CaZr$_2$Ni$_2$ [I4/mmm, No. 139], with the lattice vectors of CaZr$_2$Ir$_2$; DFT (PBEsol); computed band gap: 0.00 eV
Zr$_2$B [R3m, No. 160]; HSE12s; computed band gap: 0.00 eV
Ag4TiTe3S [Cm]; DFT (PBEsol); computed band gap: 0.98 eV
LaAuZnGa$_2$ [I$\bar{4}$m2, No. 119]; HSEsol; computed band gap: 0.00 eV
ordered In$_{0.25}$Al$_{0.75}$Se [P6$_3$mc, No. 186]; DD-RSH-CAM; computed band gap: 2.11 eV
AgAl$_4$ [R$\bar{3}$m, No. 166], with the lattice vectors of CoAl$_4$; DFT (PBEsol); computed band gap: 0.00 eV
HfTiMoPt [I4/mmm, No. 139]; HSE06 hybrid DFT; computed band gap: 0.00 eV
CuAu$_5$ [Cmmm, No. 65]; WC; computed band gap: 0.00 eV
FeGa2Te4 [P-42m]; WC (remark: not the ground state); computed band gap: 0.00 eV
In$_2$Al$_5$As$_4$Sb$_3$ [R3m, No. 160], with the lattice vectors of Ga$_2$Al$_5$As$_4$Sb$_3$; N12; computed band gap: 0.00 eV
wurtz-stannite Cu$_2$CdSiSe$_4$, [100]–[001] shear strain: +4.5%; BLYP; computed band gap: 0.41 eV
HfAg$_2$Au [I4/mmm, No. 139]; HSE06 hybrid DFT; computed band gap: 0.00 eV